{"formula": "a-InZnO (In:Zn = 1:3)", "case": "O atom (neighbours Zn at 1.99 Å (which has 4 O), Zn at 2.00 Å (4 O), Zn at 2.06 Å (4 O), In at 2.20 Å (4 O); 2.74 Å from the defect) at an O vacancy (charge +2; the missing O was bonded to 1 In and 3 Zn; nearest metals Zn at 2.3 Å, Zn at 2.3 Å, Zn at 2.5 Å, In at 2.5 Å and Zn at 3.1 Å), 1 eV broadening applied, energy calibrant: measured ZnO peak", "xc": "r2SCAN with a full core hole", "remark": "such values missed their lab check; a learned potential made the glass; includes a lasting rearrangement of the glass", "onset of the O K-edge absorption (where the cross-section reaches 0.25 Mb) [eV]": 531.54, "centroid of the O K-edge absorption (over 528 to 548 eV) [eV]": 538.45, "peak energy of the O K-edge absorption (1st of 3 peaks) [eV]": 533.1, "peak energy of the O K-edge absorption (2nd of 3 peaks) [eV]": 536.6, "peak energy of the O K-edge absorption (3rd of 3 peaks) [eV]": 540.8}
{"formula": "lone Bi adatom at a step of Ag(100) whose edge runs along a close-packed row", "xc": "transition-state theory on r2SCAN+rVV10", "remark": "this method missed its lab check on barriers", "rate per path of descending the step by a hop (25 °C) [s⁻¹]": 7e-07, "rate per path of descending the step by a hop (100 °C) [s⁻¹]": 0.0035, "rate per path of descending the step by a hop (250 °C) [s⁻¹]": 59, "rate per path of descending the step by a hop (400 °C) [s⁻¹]": 13000}
{"formula": "4H-carborundum", "sg": "P63mc, No. 186", "case": "B–Ga defect pair (B(Si)–Ga(Si)), 4H polytype, charge -1, spin 1/2, on the hexagonal site of Si and the hexagonal site of Si, about C1 symmetry, nucleus: C with 4 Si at 1.88 to 1.89 Å, 2.96 Å from the atom with the most spin", "xc": "HSE", "isotropic ¹³C hyperfine coupling a [MHz]": 8.45, "axial ¹³C hyperfine coupling b (A∥ = a + 2b) [MHz]": 6.85, "net spin on the atom (in its Voronoi cell) [electrons]": 0.059, "net s spin on the atom (in its PAW sphere) [electrons]": 0.002, "net p spin on the atom (in its PAW sphere) [electrons]": 0.037}
{"formula": "adsorbate-free β-Si3N4(0001)", "case": "F atom (bonded to C, and to Si of the surface) of intact adsorbed CHF3, at a coverage of 0.67/nm²", "xc": "PBEsol ΔSCF on r2SCAN+rVV10 geometries", "remark": "its lab check passed, but had no case like this; the surface is metastable, as it has a lower form; at best metastable, as a reacted form is lower; less sure, as electrons probably drifted into a level that the hole pulls down", "core-level F 1s binding energy (from the vacuum level of the adsorbate-free surface, calibrated to one measured line) [eV]": 693.90}
{"formula": "unsupported (-111) nanosheet comprising 6 cationic layers of m-ZrO2 (P21/c)", "case": "clean surfaces, 1 substitutional Y_Zr and 1 H interstitial in a 44 Å² lateral cell, dopants in the outermost cation layer", "xc": "LDA on r2SCAN+rVV10 geometries", "remark": "the same calculation in r2SCAN+rVV10 missed its lab check", "segregation energy from the film's middle (negative if favorable) [eV per Y]": -1.448}
{"formula": "HCOO/Ru(10-15) precovered with p-cymene at a density of 0.6 nm⁻²", "case": "1.69 nm² cell, cymene: p-cymene", "xc": "optB88-vdW//rev-vdW-DF2", "remark": "the same calculation in rev-vdW-DF2 missed its lab check on clean surfaces; the search may have missed a lower arrangement of the layer; the clean surface's cell may differ in width", "change in adsorption energy from the clean surface (positive if weaker) [eV]": -0.09}
{"formula": "a-InGaO (In:Ga = 3:1)", "case": "O atom (bonded to 2 In and 1 Ga; 3.59 Å from the defect) at an O vacancy with one H 2.3 Å away (charge -1; as H on metal; the missing O was bonded to 3 In; the metals nearest to the vacant site are In at 1.3 Å, In at 2.0 Å, In at 2.5 Å, In at 3.7 Å and In at 3.8 Å)", "xc": "LAK on r2SCAN geometries", "remark": "such values missed their lab check; a learned potential made the glass; the structure isn't a minimum in HSE06; it may ionize in a larger cell; metals trap two of the electrons, and in HSE06 such forms are almost never as stable as charge +1", "quadrupole coupling C_Q of ¹⁷O [MHz]": 5.61}
{"formula": "oxidation by aqueous H2SO5 of the Si–Si bond in silicon modeled as a SiF3–SiH3 cluster", "case": "multi-step oxidation pathway, 3 extra explicit waters, 1 mol L⁻¹ pre-associated etchant", "xc": "ωB97M-V/C-PCM//B3LYP-D4", "remark": "this method missed its lab check; the change with temperature is unreliable", "log10 of the Eyring rate per bond in s⁻¹ (80 °C, 1 mol/L of preassociated etchant)": -1.8, "log10 of the Eyring rate per bond in s⁻¹ (130 °C, 1 mol/L of preassociated etchant)": -1.2}